DFT results

SnV (#139)
functional: PBEsol
phonon-limited resistivity at 300 K: 42.4 μΩ cm